Computed values

WC gives Sb substituting for Ta in TiTaO4 (space group Cmmm) (under -1% of biaxial strain in the (100) plane ({110} on the underlying tetragonal axes), 1 in 4) (remark: doubtful) a density of states within about 0.4 eV of the Fermi energy of 0.316 states/eV per atom, a degree of spin polarisation around EF of 14.65 %, a net spin magnetic moment per cell of 0.601 μB and a highest spin magnetic moment among all atomic sites of 0.161 μB.
PBEsol+D3 gives the (100) AlGaInSb₃ surface (space group Imm2, orthorhombic) (film 8.9 angstroms in thickness) an ionization potential of 4.53 eV.
WC gives substitutional Zn on the Ti site (Zn_Ti) in B2 RuTi (25% Zn-doped) a density of states within about 0.4 eV of the Fermi energy of 0.631 states/eV per atom.
SevenNet-0 (machine-learned potential) gives NiSi₂Zr (space group Pmn2₁, orthorhombic) a G_VRH of 44.74 GPa and a Hill-averaged Young's modulus of 121.9 GPa.
PET-OMat-S+D3(BJ) (machine-learned potential) predicts that GaAl2AsSb2 (space group P3m1) has an E_f of -0.15 eV atom⁻¹.
PBEsol predicts that MgPbSSe (space group R3m, rhombohedral) has a volume per atom of 22.9 Å3/atom.
PBE predicts that the (110) CuHf surface (space group Pm-3m, cubic) (film 4.5 angstroms in thickness) has a computed energy band gap of 0.00 eV.
r2SCAN predicts that rhombohedral BiFeO₃ (space group R3c, rhombohedral) (remark: not the ground state) has an E_f of -1.45 eV atom⁻¹.
PBE predicts that LaNiSnH2 (space group P63/mmc) has an E_f of -0.58 eV atom⁻¹.
optB88-vdW gives a 2D form of HfS₂ an ionization potential of 6.54 eV.
r²SCAN+D3(BJ) predicts that ordered GaTe₀.₂₅Se₀.₇₅ (space group P2/m, monoclinic) has an a-axis lattice constant of 6.625 Å, a b of 3.845 Å, a lattice parameter c of 16.36 Å, a crystal density of 5.129 g cm⁻³, an average nearest-neighbor distance of 2.467 Å and a conventional-cell β of 90.92 deg.
PET-OMat-S+D3(BJ) (machine-learned potential) gives Li3PSe4 (space group I-42m) an incompressibility of 32 GPa.